{"formula": "D03 Fe₃Si", "xc": "r²SCAN", "F_vib including zero-point energy at 50 K [meV atom⁻¹]": 44, "F_vib including zero-point energy at 100 K [meV atom⁻¹]": 42, "F_vib including zero-point energy at 200 K [meV atom⁻¹]": 30, "F_vib including zero-point energy at 298 K [meV atom⁻¹]": 8, "F_vib including zero-point energy at 600 K [meV atom⁻¹]": -98, "F_vib including zero-point energy at 1000 K [meV atom⁻¹]": -298}
{"formula": "Ta2O5", "sg": "C2", "xc": "r²SCAN", "remark": "signs depend on the cell's orientation", "d23 coefficient for second-harmonic generation [pm/V]": -6.58, "d16 coefficient for second-harmonic generation [pm/V]": -3.22, "d22 coefficient for second-harmonic generation [pm/V]": 2.13, "d14 coefficient for second-harmonic generation [pm/V]": 1.26}